First-principles data

TiVO4 (I-4m2), started as Pmn21; LDA; formation energy -3.06 eV/atom